With r2SCAN, we obtain for a (0001) film of In3Rh2 (~11 Å thick) a calculated energy band gap of 0.00 eV.
With HISS, we obtain for a (110) film of ZnAu2Y3 (~13 Å thick) a calculated energy band gap of 0.00 eV.
With HSE06, we obtain for Mo8NiCr7B8 (Cm) a calculated energy band gap of 0.00 eV.
Calculations on HfSi3Ge3C7 (Cm) with HSE06 yield a calculated energy band gap of 2.29 eV.
Calculations on a sheet of VHf2Te6 (C2/m) (1L) with HSE06+D3(BJ) yield a calculated energy band gap of 0.00 eV.
With SG4, we obtain for the (10-11) surface of Co5Te6 (R-3) (5.4 Å thin film) a calculated energy band gap of 0.00 eV.
Calculations on the (11-20) surface of CaZnSbH (R3m) (4.3 Å film) with PBEsol yield a calculated energy band gap of 1.61 eV.
With HSE06, we obtain for TaTl2RbSe4 (I-42m) a calculated energy band gap of 3.04 eV.